First-principles data

## Mn3CoP3 (Pm)
r2SCAN+rVV10 results
V/N: 12.4 Å3/atom

## BiMoSbSe5 (Pbam)
r2SCAN+rVV10 results
V/N: 25.9 Å3/atom

## SrScZrN3 (#15)
r2SCAN results
V/N: 15.1 Å3/atom

## Sm16AsS15 (Im-3m)
r2SCAN results
V/N: 23.0 Å3/atom

## In2Sn2O5 (P21/c)
r2SCAN+rVV10 results
V/N: 15.3 Å3/atom

## Cu2Sn2O5 (P1)
r2SCAN+rVV10 results
V/N: 11.6 Å3/atom

## TiTa3C (#129)
r2SCAN results
V/N: 15.2 Å3/atom

## BaCoInO4 (#1)
r2SCAN+U results
V/N: 14.1 Å3/atom